Calculated properties

Calculations on Mn3O8Ta2 in I4_1/a with r²SCAN+U yield a total magnetic moment per atom of 0.00 μ_B/atom.